DFT results

crystal, case, theory, remark, charge state stable throughout the band gap of amorphous In₂O₃ [e]
O monovacancy next to 2 Y substituted for 2 Hf near the interface of amorphous In₂O₃ capped with amorphous HfO₂, distance from interface 1 into the amorphous HfO₂: 0.0 Å, DFT-HSE06, one site in one model; shallow levels aren't counted, 0.00